Task: estimate the DFT-r2SCAN result for an O atom (bonded to 2 In and 1 Ga; 3.61 Å from the defect) at an O vacancy holding one H (charge +1; as H on metal; the missing O was bonded to 3 In; nearest metals In at 1.9 Å, In at 2.1 Å, In at 2.3 Å, In at 3.1 Å and Ga at 3.3 Å) in amorphous InGaZnO_x (In/Ga/Zn molar ratio 2/1/1) (remark: such values missed their lab check; a learned potential made the glass).
Answer: quadrupole coupling C_Q of ¹⁷O 5.56 MHz and field-gradient asymmetry η 0.35

Q: What does r2SCAN+rVV10 give for the reaction S-S + H2O → S-OH + H-S of one molecule with one S-S bond in amorphous GeS2 (at one 2.06 Å bond picked for a low transition state, with the attacked S bonded to 1 S and 1 Ge, and the leaving S to 1 S and 1 Ge at an angle of 106° to the bond, with the molecule beside it, before it reacts) (remark: a learned potential made the glass)?
A: The distance from the attacked S to the leaving S is 2.06 Å, the distance from the attacked S to the molecule's O is 3.17 Å, the distance from the molecule's O to the transferred H is 0.97 Å and the distance from the leaving S to the transferred H is 4.62 Å.

Q: What does DFT-PBEsol give for polar orthorhombic ZrO2 (space group 29) with cation-site Lu at 6.25% and compensating O vacancies on 1.56% of the O sublattice (in-plane lattice fixed to the polar phase's (111) plane at 0% biaxial strain, most stable orientation of this phase, one Zr30Lu2O63 special quasirandom structure) (remark: not checked against measurements)?
A: The energy relative to the polar Pca21 film is 0.0 meV per formula unit.

Task: estimate the DFT-r2SCAN result for Ni_W substitutional defect in amorphous Ni55W45 (averaged over sites) (remark: not checked against measurements; a learned potential made the glass; only 1 site gave a value).
Answer: substitution energy (against bulk Ni and bulk W) 0.36 eV

Q: What does PBEsol ΔSCF on r2SCAN+rVV10 geometries give for a Si atom (bonded to C and 3 Cl) of intact adsorbed SiMeCl3 on Ir(111) slab with a p(2×2) array of O adatoms in threefold fcc positions (¼ monolayer) (coverage 0.98 × 10¹⁴ cm⁻²) (remark: its lab check passed, but had no case like this; at best metastable, as a reacted form is lower)?
A: The core-level Si 2p3/2 binding energy (from the Fermi level, calibrated to one measured line) is 102.33 eV.

Q: What does a mean-field microkinetic model on rev-vdW-DF2 (worse than guessing on published processes) give for two-step thermal ALD of Ru on Ru(10-11) with a Ru(ethylbenzene)(1,3-CHD) half-cycle followed by the O2 half-cycle (doses: 10 Pa for 2 s then 100 Pa for 10 s, with 5 s purges, PhEt: ethylbenzene, chd: 1,3-cyclohexadiene) (remark: this model missed its lab check; the model has no sink for the precursor's carbon, so any that stays limits growth; saturation is unsure, as dense layers rebuild the surface; rests on which adsorbates are assumed to crowd each other; the precursor may go on decomposing, so the real window may end far lower; the film may be impure; near this end, the lack of growth may be false, as a ligand can't leave in the model)?
A: The lowest temperature of the ALD window (scanned from 50 to 400 °C) is 200 °C.

Q: What does RPBE on r2SCAN geometries give for a Sn_Ni center in dinickel silicide (space group Pnma, no. 62) (most stable of the symmetry-inequivalent sites) (remark: not checked against measurements)?
A: The solution energy (against bulk Sn and bulk Ni) is 3.35 eV.

Task: estimate the RPBE//rev-vdW-DF2 result for SiH2Cl adsorbed on the mixed cobalt/silicon-terminated (100) face of CoSi already covered with 3.4 CO species per square nanometer (slab area 1.17 × 10⁻¹⁴ cm² per cell) (remark: the same calculation in rev-vdW-DF2 missed its lab check on clean surfaces).
Answer: formation energy (against SiH4(g), HCl(g) and H2(g)) -1.40 eV and change in adsorption energy from the clean surface (positive if weaker) -0.01 eV

Task: estimate the LAK on r2SCAN geometries result for an O atom (bonded to 3 In; 3.29 Å from the defect) at an O vacancy holding two H (charge 0; as two H on metals; the missing O was bonded to 2 In and 1 Ga; nearest metals Ga at 1.8 Å, In at 2.1 Å, In at 2.5 Å, Ga at 3.0 Å and Zn at 3.0 Å) in amorphous InGaZnO_x (In/Ga/Zn molar ratio 2/3/1) (remark: such values missed their lab check; a learned potential made the glass).
Answer: quadrupole coupling C_Q of ¹⁷O 5.51 MHz

Task: estimate the r2SCAN+rVV10 on rev-vdW-DF2 geometries result for an ordered monolayer of the silanetriol C18H40O3Si (O-H* + R-Si(OH)3 → O-Si(OH)2R* + H2O, R = octadecyl) on Si(111), with one OH on each top Si atom (grafting density 3.13 molecules/nm², 2 per simulation cell) (remark: not checked against measurements; the silanes aren't cross-linked).
Answer: reaction energy per molecule (from the uncoated surface and the gas, negative if favourable) -2.44 eV

Task: estimate the ωB97M-V/C-PCM//B3LYP-D4 result for the aqueous cleavage of the Si-O bond of Si(OSiH3)2(OH)-OH (a cluster model of SiO2) by HF with H3PO4 (3 further explicit waters, etchant at 1 mol/L, its parts already together, associative path) (remark: this method missed its lab check; in ωB97M-V/SMD it lies below a neighboring minimum, so is no barrier from that side).
Answer: Gibbs energy of the second transition state relative to the separated reactants (H transfer, 25 °C) 29.3 kJ/mol

Q: What does r2SCAN on HSE06 geometries give for P on Si's site next to Ti on Si's site in 4H-SiC (space group P63mc) (4H polytype, charge 0, spin 1/2, on the quasi-cubic site of Si and the quasi-cubic site of Si, about C1 symmetry, nucleus: Si with 4 C at 1.84 to 1.89 Å, 3.09 Å from the atom with the most spin) (remark: the isotropic part lacks core polarization)?
A: The isotropic ²⁹Si hyperfine coupling a is -29.0 MHz and the axial ²⁹Si hyperfine coupling b (A∥ = a + 2b) is -2.00 MHz.

Q: What does PBEsol ΔSCF on r2SCAN+rVV10 geometries give for a C atom (bonded to 3 H and Si; C-Si 1.88 Å) of intact adsorbed SiMe2(NMe2)2 on bare bixbyite In2O3(111) (coverage 0.56 per nm²) (remark: not checked against measurements)?
A: The core-level C 1s binding-energy shift (relative to C bonded to 3 H and Si in gaseous SiMe2(NMe2)2) is 0.55 eV.

Q: What does DFT-PBEsol give for Ti on Ga's site in zinc-blende GaAs (space group F-43m) (charge -1, 2 unpaired electrons) (remark: from a small supercell, whose images affect the defect strongly; the force constants are rough; sensitive to a small gap between the defect's levels)?
A: The on-site force constant of Ti (in any direction) is 10.9 eV/Å².

Task: estimate the r2SCAN+rVV10 result for SiH3(NiPr2) on chlorinated monoclinic HfO2(-111) with 2.3 terminal and 6.9 bridging Cl per nm² (non-dissociative adsorption, θ = 0.76 nm⁻²) (remark: not checked against measurements).
Answer: adsorption energy (negative if bound) -0.51 eV

Q: What does PBE0-D3(BJ) on r2SCAN+rVV10 geometries give for the reaction Se-Se + HCl → Se-Cl + H-Se of one molecule with one Se-Se bond in a-As2Se3 (arithmetic mean across 2 typical bonds) (remark: the same calculation in r2SCAN+rVV10 missed its lab check on reaction energies; a learned potential made the glass; many such bonds gave no path; includes a settling of the glass itself; at some sites it includes a settling of the glass itself)?
A: The reaction energy (from the free gas and the empty glass, negative if favourable) is 0.54 eV.

Task: estimate the PBEsol on r2SCAN geometries result for vacancy-mediated titanium diffusion in AlTa2C (space group P6_3/mmc, no. 194) (from substitutional Ti on the Al sublattice plus an Al vacancy, the most stable pair having Ti on an Ta site) (remark: the same calculation in r2SCAN missed its lab check; diffusion in real samples may be far faster).
Answer: activation energy of diffusion with equilibrium vacancies (against bulk Al) 4.18 eV

Task: estimate the r2SCAN ΔSCF result for an O atom (neighbours Ga at 1.81 Å (which has 4 O), Ga at 1.87 Å (4 O), Ga at 1.99 Å (5 O); 3.29 Å from the defect) at an O vacancy holding one H (charge +1; as H on metal; the missing O was bonded to 2 In and 1 Ga; nearest metals In at 1.9 Å, In at 2.1 Å, Ga at 2.7 Å, Ga at 3.1 Å and Ga at 3.4 Å) in amorphous In-Ga-Zn oxide (In:Ga:Zn = 3:2:1) (remark: not checked against measurements; a learned potential made the glass; without the cell's charged background, about 0.2 eV higher per unit of positive charge).
Answer: core-level O 1s binding-energy shift (relative to its element's mean in the defect-free film) 0.42 eV

Q: What does transition-state theory on PBEsol with r2SCAN+rVV10's prefactor give for an individual Cr atom on an uncovered AlN(10-10) substrate (remark: the same calculation in r2SCAN+rVV10 missed its lab check on barriers; assumes that the spin changes freely along the path)?
A: The rate per path of hopping in the second easiest direction (25 °C) is 2.5e-08 s⁻¹, the rate per path of hopping in the second easiest direction (100 °C) is 0.00034 s⁻¹, the rate per path of hopping in the second easiest direction (250 °C) is 17 s⁻¹ and the rate per path of hopping in the second easiest direction (400 °C) is 7200 s⁻¹.

Task: estimate the RPBE on rescaled r2SCAN geometries result for a substrate-free layer, 0.7 nm thick, parallel to the (110) plane of niobium metal (space group Im-3m, no. 229) (3 atomic layers thick, top surface covered by an ordered fluorine overlayer at 6.4 atoms nm⁻²).
Answer: density of states at the Fermi level (per atom of the conductor) 1.14 states/(eV atom)

Task: estimate the HISS result for interstitial O atom in the vicinity of the a-HfO2/a-Al2O3 interface (1.9 Å into the amorphous Al2O3 from interface 1, bonded to 1 Al + 2 Hf at charge +2, bonded to 2 Al + 1 Hf at charge -2, Fermi level at the VBM of amorphous HfO2, against O2 molecules) (remark: one site in one model; not checked against measurements).
Answer: formation energy (charge 0) 0.18 eV

Task: estimate the r2SCAN-D4//ωB97X-D3(BJ) result for the gas-phase ligand exchange Cu(P(CH3)3)Cp + Al(CH3)3 → Cu(P(CH3)3)(CH3) + Al(CH3)2Cp (remark: not checked against measurements).
Answer: reaction enthalpy at 298 K 65.4 kJ/mol

Q: What does r2SCAN+rVV10 give for the reaction O-H* + Hf(NMe2)4 → O-Hf(NMe2)3* + HNMe2 (first ligand exchange) on hydroxylated β-Ga2O3(010) with a terminal-OH coverage of 5.8 per nm² and a bridging-OH coverage of 5.8 per nm² (slab model with a 1.37 nm² lateral cell) (remark: a surface atom is also pulled from its site; other bonds change too)?
A: The zero-point correction to the reaction energy (from the separated reactants to the separated products) is 0.02 eV.

Q: What does DFT-r2SCAN give for the H_i-Cd_Ga associate in wurtzite gallium(III) nitride (charge state 0) (remark: such values missed their lab check)?
A: The initial-state N 1s binding-energy shift from the perfect crystal (one atom 0.7 Å from the defect's centre) is 0.61 eV, the initial-state N 1s binding-energy shift from the perfect crystal (mean over 2 atoms 3.1 Å from the defect's centre, the 3rd highest in value of 3 sorts there) is -0.49 eV, the initial-state N 1s binding-energy shift from the perfect crystal (one atom 3.1 Å from the defect's centre, the 2nd highest in value of 3 sorts there) is -0.42 eV, the initial-state N 1s binding-energy shift from the perfect crystal (one atom 3.1 Å from the defect's centre, the highest in value of 3 sorts there) is 0.17 eV and the initial-state N 1s binding-energy shift from the perfect crystal (mean over 4 atoms 3.4 Å from the defect's centre) is 0.08 eV.